First-principles data

Within r2SCAN+U, with HSE06's ε∞, BaHo2NiO5 (Immm) is found to have a static dielectric constant κ of 20.9.
monoclinic Cu2CoSiO5 (C2/m) was studied in r2SCAN+U, with HSE06's ε∞, where its static dielectric constant κ equals 6.9.
Ba2CuTeO6 (I4/mmm) was studied in r2SCAN+U, with HSE06's ε∞, where its static dielectric constant κ equals 16.8.
Lu6TeO12 (R-3) was studied in r²SCAN, where its static dielectric constant κ equals 14.5.